Computed values

* diamond-cubic germanium, substitutional S complexed with substitutional P, at the measured lattice, charge +1, C3v symmetry: r2SCAN mean P–Ge distance over 3 neighbors of the defect P atom in a 64-site cell with one k-point 2.346 angstrom, mean S–Ge distance over 3 neighbors of the defect S atom in a 64-site cell with one k-point 2.381 angstrom, net spin magnetic moment 0 Bohr magnetons